## SnPbF<sub>2</sub>Br<sub>2</sub> [P4mm], in the PbSnF<sub>2</sub>Cl<sub>2</sub> lattice
DFT (PBEsol) results
mean electron effective mass: 0.37 m_e

## Al3PAs2 [I-4m2]
SCAN results
formation energy: -0.65 eV/atom

## AlNi<sub>6</sub>Pd<sub>6</sub>V<sub>3</sub> [P-6m2]
DFT (PBE) results
largest spin moment on one atom: 0.710 μB

## AlInNSb [R3m]
DFT-LDA results
volume: 20.8 Å³/atom